{"formula": "Mg2AsI", "sg": "P3m1, trigonal", "xc": "r2SCAN+rVV10", "calculated density [g/cc]": 3.94, "energy relative to competing phases [meV per atom]": 46, "E_coh per atom [eV atom⁻¹]": 2.94}
{"formula": "MnRhAs (manganese rhodium arsenide)", "sg": "P-62m, hexagonal", "xc": "DFT-r2SCAN", "calculated density [g/cc]": 8.58, "energy relative to competing phases [meV per atom]": -19, "E_coh per atom [eV atom⁻¹]": 4.36, "density of states at the Fermi energy [per eV per atom]": 0.54}
{"formula": "YPd2Be3", "sg": "Amm2", "xc": "DFT-r2SCAN", "calculated density [g/cc]": 6.52, "E_coh per atom [eV atom⁻¹]": 4.46, "density of states at the Fermi energy [per eV per atom]": 0.464}
{"formula": "YbCoH3 (ytterbium cobalt hydride)", "sg": "Pm-3m, cubic", "xc": "DFT-r2SCAN", "calculated density [g/cc]": 9.05, "energy relative to competing phases [meV per atom]": 2, "E_coh per atom [eV atom⁻¹]": 3.28}